Calculated properties

At the r²SCAN level, P diffusion along the coincidence interface of Mo(110) with Ti-terminated TiN(111) (coincidence-site match of 14:13 surface cells, θ = 0.8°, TiN strain 0.2%, -2.7%) (remark: this method missed its lab check; an idealized interface) shows an energy penalty for substitutional occupancy by P relative to its most stable state there of 0.00 eV, a substitutional phosphorus–molybdenum vacancy pair energy relative to the most stable phosphorus state there of 2.34 eV and a relative energy of the P interstitial or interstitialcy, referenced to the most stable P state there of 0.85 eV.
According to r²SCAN, P diffusion along the coincidence interface of Rh(111) with β-Si3N4(0001) (coincidence-site match of 25:3 surface cells, θ = 30°, Si3N4 strain 2%, 2%) (remark: this method missed its lab check; an idealized interface) has an energy penalty for substitutional occupancy by P relative to its most stable state there of 0.00 eV, a substitutional phosphorus–rhodium vacancy pair energy relative to the most stable phosphorus state there of 0.84 eV and a relative energy of the P interstitial or interstitialcy, referenced to the most stable P state there of 1.03 eV.